DFT results

PBE0-D3(BJ)/SMD//B3LYP-D4 run on wet-etch step in which aqueous H2O2 breaks the Zr-O bond of the ZrO2 cluster model Zr(OH)3-OZr(OH)3 while keeping its own O-O bond, plus 3 explicit H2O, etchant conc. 1 M, route beginning with attachment of the incoming group to the metal (remark: this method missed its lab check; includes the metal's uptake of water; the metal may hold too few waters; forms with a further bridge, which can be much lower, were left out) finished: reactant-complex free energy at 25 °C, referenced to the free reactants = -45.3 kJ mol⁻¹, ΔG_TS1 relative to the sum of the isolated reactants (Zr–O bond making, T = 25 °C) = -30.5 kJ mol⁻¹, ΔG of the first intermediate (bond unbroken, new non-aqua ligand on the metal) vs. separated reactants at 25 °C = -47.7 kJ mol⁻¹, Gibbs free energy of the second transition state (H transfer) relative to the separated reactants at 25 °C = -48.7 kJ mol⁻¹, G_rel of intermediate 2 after coordination of a new non-water ligand to the metal and before bond cleavage (25 °C, reference: separated reactants) = -74.4 kJ mol⁻¹, Gibbs energy of the third transition state relative to the separated reactants (Zr-O forms, Zr-O breaks and H transfer, 25 °C) = -26.8 kJ/mol
HSE06 hybrid DFT run on 4H-carborundum, B-for-C substitution neighboring an As-for-Si substitution, on the quasi-cubic site of C and the quasi-cubic site of Si, net spin 1 μB at charge +1 and 0 μB at charge 0 (remark: such values missed their lab check) finished: emission linewidth at 0 K for electron capture by the +1 charge state = 0.41 eV
r2SCAN meta-GGA run on amorphous In-Zn oxide (In:Zn = 1:3), Zn atom (bonded to 4 O; 3.59 Å from the defect) at interstitial H (charge +1; as a hydroxyl; nearest metals Zn at 2.3 Å, Zn at 2.4 Å, In at 2.6 Å, In at 2.8 Å and In at 2.9 Å) (remark: such values missed their lab check; a learned potential made the glass) finished: electric quadrupole interaction constant C_Q(⁶⁷Zn) = 21.7 MHz, asymmetry ηQ of the quadrupole coupling tensor = 0.80
r²SCAN on r²SCAN+rVV10 geometries run on bare Cu(100) slab, C atom (bonded to O and Mo; one of 4 alike) of intact adsorbed Mo(CO)6, surface coverage 0.99 nm⁻² (remark: at best metastable, as a reacted form is lower) finished: net Bader charge of the carbon atom in the ground state = 0.93 e, atoms-in-molecules (AIM) charge on C with the core vacancy present and its charge counted = 0.26 e, increase in the adsorbate's Bader electron population with the core hole (an overestimate of the charge transfer) = 0.95
r²SCAN + one-dimensional multiphonon theory with HSE06 coupling run on HfZrO4 (hafnium zirconate) [Pc], N-for-O substitution, on the O sublattice with 2 Hf and 1 Zr neighbours, average bond length 2.11 Å, total magnetization 1 μB for q = 0 and 0 μB for q = -1, in a metastable structure at q = -1 (remark: one charge is never the lowest (negative U); such values missed their lab check badly, and real capture can be far faster) finished: electron capture cross-section σn at room temperature via direct multiphonon emission, defect charge q = 0 before capture = 2.2e-22 cm²
RPBE//rev-vdW-DF2 run on the reaction HCOOH* → HCOO* + H* on Ir(111) precovered with 1.9 hfac per nm², 1.61 nm² cell, hfac: hexafluoroacetylacetonate (remark: not checked against measurements) finished: ΔrE for separately adsorbed species = -0.26 eV
ωB97M-V/C-PCM//B3LYP-D4 with no outer waters run on formation of [RuI(H2O)5]⁺ from [Ru(H2O)6]²⁺ and I⁻ in water with loss of H2O (remark: the same calculation in ωB97M-V/SMD missed its lab check) finished: base-10 logarithm of the binding constant K at 25 °C = 6.1
r²SCAN with semicore states run on amorphous In-Ga-O with In:Ga = 1:2, Ga atom (bonded to 4 O at 1.83 to 1.85 Å), defect-free, melt-quenched sample 7 (remark: such values missed their lab check; a learned potential made the glass; the sign means little, as η is near 1) finished: nuclear quadrupole coupling constant C_Q of ⁷¹Ga = 14.5 MHz